Within r²SCAN + transition-state theory, H_i defect in amorphous In-Ga oxide, cation ratio In:Ga = 1:2 (180-atom sample no. 4) (remark: a learned potential made the glass; not checked against measurements) is found to have a ratio of proton to deuteron diffusion coefficients at 100 °C of 2.6, a ratio of proton to deuteron diffusion coefficients at 200 °C of 2.0, a ratio of proton to deuteron diffusion coefficients at 300 °C of 1.8 and a ratio of proton to deuteron diffusion coefficients at 400 °C of 1.6.